formula; space group; method; remark; E_form [eV/atom]
BiNbC₂; P6₃mc, No. 186; r²SCAN; doubtful: it includes the strain energy of another functional's geometry; 0.72
SnPt3SSe7; P3m1; r²SCAN+D3(BJ)-ATM; doubtful: it includes the strain energy of another functional's geometry; -0.45
Cs₄BiNbCl₁₂; R-3m, No. 166; MACE-MPA-0 (machine-learned potential); doubtful: it relaxed to a cell whose proportions differ from the given one's by over 8%; -1.71
W7Co; Cmmm; MACE-MPA-0 (machine-learned potential); -; 0.12
CdSc₂SnO₆; P-6m2, No. 187; r²SCAN+D3(BJ)-ATM; -; -2.47
ScAl₃O₆; Cm, No. 8; TPSS; doubtful: it includes the strain energy of another functional's geometry; -3.14
Bi2GaInO6; P-6m2; SevenNet-0+D3(BJ) (machine-learned potential); -; -1.51
ordered Sn₀.₂₅Ge₀.₇₅S; Pm, No. 6; LDA; doubtful: it includes the strain energy of another functional's geometry; -0.39
CuVTeSe; Pmm2, No. 25; MACE-MPA-0 (machine-learned potential); doubtful: it relaxed to a cell whose proportions differ from the given one's by over 8%; -0.21
PbTiS₄; Cmmm, No. 65; MACE-MPA-0 (machine-learned potential); -; -0.49
TaVN₂; P3m1, No. 156; SCAN; doubtful: it includes the strain energy of another functional's geometry; -1.06
ScTaO4; P-4m2; PBE; -; -3.05
Lu₄IrCuZn₂; R-3m, No. 166; PET-MAD-S 1.6 (machine-learned potential); -; -0.56
Ba₂TeSeO₆; Pm, No. 6; SevenNet-l3i5 (machine-learned potential); -; -1.93
LiInSn; P6₃/mmc, No. 194; revPBE+D3(BJ); doubtful: it includes the strain energy of another functional's geometry; -0.19
ordered Sn₀.₁Ge₀.₉; Imm2, No. 44; SevenNet-l3i5 (machine-learned potential); -; 0.01